First-principles data

formula, space group, system, theory, remark, result
Ti3SnO8, Immm, -, HSE12s, -, theoretical E_gap 3.83 eV
Cu2Al, P4/nmm, -, DFT (PBEsol), -, ρλ figure of merit for c-axis transport 8.240 10⁻¹⁶ Ω m²
RbAuH2I4, I222, -, optB88-vdW, -, V/N 33.7 Å³/atom
BaNbNiAs2, I-4m2, -, rSCAN, doubtful: it includes the strain energy of another functional's geometry, formation energy -0.83 eV/atom
Hf2Sn, P63/mmc, -, optB88-vdW, -, formation energy -0.27 eV/atom
Ta4WRu3, I4/mmm, -, hybrid DFT (HSE06), doubtful: it includes the strain energy of another functional's geometry, formation energy -0.45 eV/atom
Sr2MgAl, R3m, -, hybrid DFT (HSE06), -, DOS within ~0.2 eV of E_F 0.707 states/eV per atom; mean Fermi speed 4.071 10⁵ m/s
Ca2RuIrGaSi, Pmm2, +4.5% [010]/[100] shear strain, LAK, -, DOS within ~0.2 eV of E_F 0.262 states/eV per atom
AgAsCO, P21/m, -, r2SCAN+D3(BJ), -, theoretical E_gap 1.47 eV
NiAs-type IrSn, P63/mmc, -, hybrid DFT (HSE06), -, theoretical E_gap 0.00 eV
CsPbBiI6, P312, -, hybrid DFT (HSE06), -, theoretical lowest direct band-gap energy E_dir 3.433 eV
BaSrPb2O6, Imm2, -, MACE-MPA-0 (machine-learned potential), without LO-TO splitting, ω_max(Γ) 606 cm^-1
MgCd3S3Se, Cm, -, r2SCAN+D4, -, average electronic part of the relative permittivity 5.173; long-wavelength index of refraction (isotropic average) 2.274
TiNbCN, P4/mmm, -, DFT (r2SCAN), -, bulk modulus K 301 GPa
NaLiLaYTe4, P2/m, -, DFT-LDA, doubtful, effective mass of electrons 0.39 m0
AlB4N5, I-4, under biaxial strain of +3% in the (001) plane, rSCAN, -, V/N 6.9 Å³/atom